Calculated properties

| formula | space group | case | method | result |
|---|---|---|---|---|
| BaRuO$_3$ | P6$_3$/mmc, no. 194 | NSP calculation | r2SCAN | formation energy from the elements -1.99 eV atom⁻¹ |
| U3P2S | P-3m1 | - | r2SCAN | max. atomic moment 2.32 μ_B; saturation magnetization 0.69 T; spin polarization ratio at the Fermi energy (absolute value) 10 %; energy gain of the FM state over the most stable alternative spin configuration 35 meV per magnetic atom |
| ordered Zr$_{0.5}$Ti$_{2.5}$Sb | P-4m2, no. 115 | - | PBE | bulk modulus K 116 GPa |
| F1 Lu1 Mg1 O2 | P6₃/mmc, no. 194 | - | HSE06 | V/N 12.5 A^3/atom |